Relaxed structures from a DFT study of Ca on Al's site next to interstitial H in AlN (P63mc)

They can include metastable forms, forms that only their symmetry keeps from distorting, and reference structures, such as a clean host or a free molecule. Many lattices were held, and may come from another functional. Learned potentials proposed many of the starting structures, and made any amorphous part.

A supercell with the defect (35 Al, 1 Ca, 1 H and 36 N atoms), relaxed in r2SCAN:
73
Lattice="-7.7678 -2.6908 -4.9789 7.7678 2.6908 -4.9789 4.6607 -8.0725 4.9789" pbc="T T T"
N 1.571 -0.893 -8.057
N -1.526 -0.883 -7.976
Al 0.038 -1.803 -7.476
N -1.523 -4.489 -5.584
N 1.555 -4.493 -5.567
N 4.665 -4.487 -5.572
N 0.04 -1.808 -5.593
N 3.13 -1.805 -5.574
N -3.115 -1.8 -5.518
N 4.673 0.902 -5.326
Al -1.528 -0.885 -5.158
Al 1.535 -6.284 -4.978
Al 4.662 -6.274 -4.967
Al -3.107 -3.649 -4.998
Al 0.007 -3.59 -4.98
Al 3.11 -3.595 -4.985
Al 1.595 -0.902 -5.004
Al 4.672 -0.9 -4.941
Al 6.218 1.796 -4.897
H -0.337 -0.194 -3.572
N 7.549 -6.154 -3.163
N -3.097 -3.843 -3.168
N -1.174 -0.681 -3.25
N -4.686 -6.328 -3.077
N -1.525 -6.314 -3.086
N 1.542 -6.28 -3.089
N 4.617 -6.267 -3.079
N 0 -3.592 -3.074
N 3.096 -3.593 -3.088
N 6.183 -3.543 -3.085
N 1.607 -0.892 -3.092
N 7.772 -0.895 -3.089
N 4.671 -0.912 -3.036
Ca -3.014 -1.742 -2.581
Al -3.092 -7.152 -2.493
Al 0.006 -7.178 -2.481
Al 6.178 -7.155 -2.496
Al 3.092 -7.145 -2.491
Al -4.649 -4.53 -2.502
Al -1.551 -4.54 -2.495
Al 1.558 -4.499 -2.491
Al 4.656 -4.472 -2.5
Al 7.703 -4.465 -2.494
Al 3.131 -1.808 -2.49
Al 6.223 -1.783 -2.484
Al 9.303 -1.803 -2.485
Al 4.656 0.888 -2.506
Al 0.13 -1.845 -2.444
N -1.58 -9.88 -0.606
N 0 -7.153 -0.602
N 6.209 -7.173 -0.582
N 3.106 -7.138 -0.608
N -1.551 -4.485 -0.593
N 1.55 -4.487 -0.594
N 4.661 -4.462 -0.599
N 7.76 -4.491 -0.591
N 10.868 -4.491 -0.579
N -0.005 -1.792 -0.575
N 3.084 -1.811 -0.609
Al -0.052 -8.943 -0.014
Al -1.555 -6.273 0.004
Al 1.544 -6.276 0
Al 7.769 -6.278 0.04
Al 4.668 -6.243 -0.019
Al -0.004 -3.599 -0.001
Al 3.1 -3.591 0.005
Al 6.22 -3.583 0.002
Al 1.565 -0.892 0.009
N 1.532 -6.292 1.906
N 7.764 -6.271 1.945
N 4.684 -6.242 1.892
Al 6.231 -7.164 2.499
Al 3.118 -7.042 2.532

A supercell with the defect (35 Al, 1 Ca, 1 H and 36 N atoms), relaxed in HSE06:
73
Lattice="-7.7678 -2.6908 -4.9789 7.7678 2.6908 -4.9789 4.6607 -8.0725 4.9789" pbc="T T T"
N 1.572 -0.892 -8.056
N -1.526 -0.883 -7.974
Al 0.039 -1.803 -7.477
N -1.523 -4.49 -5.583
N 1.555 -4.494 -5.567
N 4.665 -4.487 -5.572
N 0.04 -1.809 -5.593
N 3.13 -1.805 -5.573
N -3.115 -1.8 -5.518
N 4.673 0.903 -5.327
Al -1.527 -0.885 -5.16
Al 1.535 -6.284 -4.979
Al 4.662 -6.273 -4.967
Al -3.107 -3.65 -4.998
Al 0.007 -3.591 -4.98
Al 3.11 -3.595 -4.985
Al 1.595 -0.902 -5.005
Al 4.672 -0.899 -4.94
Al 6.218 1.796 -4.896
H -0.335 -0.192 -3.572
N -1.172 -0.68 -3.25
N 7.549 -6.154 -3.163
N -3.097 -3.843 -3.168
N -4.686 -6.329 -3.077
N -1.524 -6.315 -3.086
N 1.542 -6.28 -3.089
N 4.616 -6.266 -3.079
N 0 -3.592 -3.073
N 3.096 -3.593 -3.088
N 6.182 -3.542 -3.085
N 1.607 -0.892 -3.092
N 7.772 -0.895 -3.09
N 4.671 -0.912 -3.035
Ca -3.013 -1.741 -2.583
Al -3.092 -7.152 -2.494
Al 0.006 -7.179 -2.482
Al 6.178 -7.154 -2.496
Al 3.092 -7.145 -2.491
Al -4.648 -4.53 -2.503
Al -1.552 -4.541 -2.496
Al 1.558 -4.499 -2.491
Al 4.655 -4.472 -2.5
Al 7.702 -4.465 -2.494
Al 3.131 -1.808 -2.49
Al 6.223 -1.782 -2.484
Al 9.302 -1.803 -2.485
Al 4.655 0.888 -2.506
Al 0.131 -1.846 -2.443
N -1.581 -9.88 -0.606
N 0 -7.153 -0.602
N 6.209 -7.173 -0.581
N 3.106 -7.138 -0.607
N -1.552 -4.485 -0.593
N 1.55 -4.487 -0.594
N 4.661 -4.463 -0.599
N 7.76 -4.491 -0.591
N 10.868 -4.491 -0.578
N -0.005 -1.792 -0.574
N 3.084 -1.811 -0.609
Al -0.053 -8.942 -0.014
Al -1.555 -6.273 0.003
Al 1.544 -6.276 0.001
Al 7.769 -6.278 0.041
Al 4.667 -6.243 -0.019
Al -0.004 -3.599 -0.002
Al 3.099 -3.591 0.005
Al 6.22 -3.583 0.001
Al 1.565 -0.892 0.009
N 1.531 -6.293 1.907
N 7.764 -6.271 1.946
N 4.684 -6.242 1.892
Al 6.23 -7.164 2.499
Al 3.118 -7.041 2.533

A supercell with the defect (35 Al, 1 Ca, 1 H and 36 N atoms), relaxed in PBEsol:
73
Lattice="-7.7678 -2.6908 -4.9789 7.7678 2.6908 -4.9789 4.6607 -8.0725 4.9789" pbc="T T T"
N 1.571 -0.893 -8.055
N -1.527 -0.884 -7.973
Al 0.038 -1.804 -7.477
N -1.524 -4.488 -5.583
N 1.554 -4.494 -5.566
N 4.665 -4.488 -5.572
N 0.041 -1.81 -5.592
N 3.13 -1.806 -5.573
N -3.117 -1.801 -5.522
N 4.673 0.903 -5.338
Al -1.529 -0.886 -5.161
Al 1.534 -6.284 -4.979
Al 4.663 -6.274 -4.966
Al -3.108 -3.646 -5
Al 0.007 -3.59 -4.979
Al 3.11 -3.596 -4.985
Al 1.593 -0.903 -5.005
Al 4.672 -0.9 -4.945
Al 6.218 1.796 -4.897
H -0.318 -0.182 -3.574
N -1.172 -0.68 -3.253
N 7.56 -6.161 -3.159
N -3.097 -3.831 -3.165
N -4.686 -6.328 -3.076
N -1.526 -6.314 -3.086
N 1.541 -6.281 -3.089
N 4.619 -6.267 -3.077
N 0 -3.594 -3.072
N 3.095 -3.594 -3.088
N 6.182 -3.544 -3.085
N 1.604 -0.891 -3.092
N 7.771 -0.896 -3.089
N 4.67 -0.912 -3.038
Ca -3.005 -1.737 -2.584
Al -3.092 -7.151 -2.493
Al 0.005 -7.179 -2.482
Al 6.18 -7.158 -2.494
Al 3.091 -7.145 -2.491
Al -4.65 -4.527 -2.501
Al -1.551 -4.538 -2.494
Al 1.558 -4.5 -2.49
Al 4.656 -4.473 -2.5
Al 7.704 -4.466 -2.493
Al 3.13 -1.809 -2.492
Al 6.223 -1.782 -2.485
Al 9.301 -1.803 -2.484
Al 4.654 0.887 -2.507
Al 0.127 -1.847 -2.442
N -1.581 -9.881 -0.605
N 0 -7.154 -0.601
N 6.207 -7.174 -0.58
N 3.105 -7.136 -0.606
N -1.551 -4.486 -0.593
N 1.55 -4.487 -0.593
N 4.66 -4.461 -0.599
N 7.759 -4.491 -0.591
N 10.868 -4.492 -0.575
N -0.006 -1.792 -0.571
N 3.083 -1.81 -0.609
Al -0.05 -8.945 -0.015
Al -1.554 -6.275 0.003
Al 1.543 -6.276 0.002
Al 7.768 -6.278 0.035
Al 4.666 -6.243 -0.019
Al -0.004 -3.6 -0.001
Al 3.099 -3.59 0.006
Al 6.218 -3.582 0.002
Al 1.565 -0.892 0.01
N 1.529 -6.292 1.908
N 7.764 -6.272 1.942
N 4.683 -6.243 1.892
Al 6.229 -7.165 2.498
Al 3.115 -7.043 2.534

A supercell with the defect (35 Al, 1 Ca, 1 H and 36 N atoms), relaxed in RPBE:
73
Lattice="-7.7678 -2.6908 -4.9789 7.7678 2.6908 -4.9789 4.6607 -8.0725 4.9789" pbc="T T T"
N 1.572 -0.892 -8.055
N -1.526 -0.884 -7.97
Al 0.04 -1.804 -7.477
N -1.523 -4.488 -5.583
N 1.554 -4.494 -5.566
N 4.665 -4.488 -5.571
N 0.042 -1.811 -5.592
N 3.131 -1.805 -5.574
N -3.118 -1.802 -5.521
N 4.673 0.902 -5.33
Al -1.529 -0.886 -5.165
Al 1.534 -6.285 -4.98
Al 4.662 -6.274 -4.967
Al -3.108 -3.647 -5.001
Al 0.007 -3.591 -4.979
Al 3.11 -3.595 -4.986
Al 1.594 -0.903 -5.004
Al 4.672 -0.901 -4.943
Al 6.218 1.797 -4.894
H -0.327 -0.188 -3.581
N -1.171 -0.679 -3.253
N 7.556 -6.159 -3.16
N -3.098 -3.835 -3.166
N -4.687 -6.329 -3.076
N -1.525 -6.314 -3.086
N 1.54 -6.28 -3.089
N 4.617 -6.267 -3.078
N -0.001 -3.593 -3.072
N 3.095 -3.594 -3.089
N 6.182 -3.542 -3.085
N 1.609 -0.892 -3.092
N 7.772 -0.895 -3.09
N 4.671 -0.913 -3.036
Ca -3.007 -1.738 -2.579
Al 0.006 -7.179 -2.482
Al 6.178 -7.157 -2.494
Al -3.092 -7.148 -2.493
Al 3.091 -7.144 -2.491
Al -4.65 -4.529 -2.502
Al -1.551 -4.539 -2.495
Al 1.557 -4.499 -2.491
Al 4.656 -4.473 -2.5
Al 7.702 -4.466 -2.493
Al 3.132 -1.81 -2.491
Al 6.224 -1.782 -2.484
Al 9.301 -1.804 -2.485
Al 4.654 0.887 -2.507
Al 0.131 -1.846 -2.442
N -1.582 -9.882 -0.606
N 0 -7.154 -0.601
N 6.208 -7.173 -0.581
N 3.104 -7.135 -0.606
N -1.552 -4.485 -0.593
N 1.55 -4.487 -0.593
N 4.661 -4.461 -0.599
N 7.759 -4.492 -0.591
N 10.868 -4.493 -0.576
N -0.007 -1.791 -0.571
N 3.082 -1.811 -0.609
Al -0.051 -8.945 -0.017
Al -1.554 -6.274 0.003
Al 1.543 -6.276 0.002
Al 7.767 -6.278 0.038
Al 4.667 -6.243 -0.019
Al -0.004 -3.599 -0.003
Al 3.099 -3.591 0.006
Al 6.219 -3.582 0.001
Al 1.565 -0.893 0.01
N 1.529 -6.294 1.908
N 7.764 -6.271 1.945
N 4.685 -6.239 1.892
Al 6.229 -7.165 2.497
Al 3.117 -7.04 2.533
